DFT results

With DFT-r2SCAN, we obtain for LaNi2In5 [Immm] a calculated band gap of 0.00 eV.

Calculations on hexagonal Mn-Pd-Sn compound MnPd5Sn3 [P63/mcm, #193] with DFT-r2SCAN yield a nearest neighbours (Pd–Sn) of 2.63 Å, a nearest neighbours (Mn–Pd) of 2.78 Å and a nearest neighbours (Pd–Pd) of 2.85 Å.